Simulation summary

WC gives CuIr7 (No. 225) a mean density of states in a window of roughly ±0.4 eV centred on EF of 1.199 states/eV per atom. LDA gives Ti substituting for Zr in ZrPdTe4 (P-3m1) (1 in 4) a mean density of states in a window of roughly ±0.4 eV centred on EF of 0.533 states/eV per atom. PBEsol predicts that Sn substituting for Si in NiSi (Pmmn) (1 in 16) (remark: doubtful: the cells may differ in a second way, such as a distortion that only some of them made, so their differences needn't come from the stated change) has a mean density of states in a window of roughly ±0.4 eV centred on EF of 0.311 states/eV per atom. PBEsol gives Pb substituting for In in InNiF6 (R-3) (1 in 4) (remark: doubtful: the moment doesn't fit the electron count, so bands are partly filled on this k-mesh) a mean density of states in a window of roughly ±0.4 eV centred on EF of 0.334 states/eV per atom, a spin polarization ratio near the Fermi energy of 11.25 %, a net spin magnetization integrated over the cell of 5.715 Bohr magnetons and a maximum local spin moment of 1.749 Bohr magnetons. r2SCAN+rVV10 gives Sb(Se) (next to 1 Cr and 2 V) in CrV3Se8 (No. 166) (1 of 16 replaced) (remark: doubtful: the cells may differ in a second way, such as a distortion that only some of them made, so their differences needn't come from the stated change) a mean density of states in a window of roughly ±0.4 eV centred on EF of 0.490 states/eV per atom, a spin polarization ratio near the Fermi energy of 59.19 %, a net spin magnetization integrated over the cell of 11.07 Bohr magnetons and a maximum local spin moment of 2.746 Bohr magnetons. rev-vdW-DF2 predicts that Pt(Ru) in GaRu2B (No. 15) (1 of 12 replaced) has a mean density of states in a window of roughly ±0.4 eV centred on EF of 0.471 states/eV per atom. HSE06 predicts that Sr(i)^{0} in AuSr2 (No. 58) (24 atoms/cell) has a mean density of states in a window of roughly ±0.4 eV centred on EF of 0.625 states/eV per atom. PBEsol gives a neutral Y vacancy in MgY2Pt3Ge4 (P-4m2) (30-atom cell) a mean density of states in a window of roughly ±0.4 eV centred on EF of 0.436 states/eV per atom.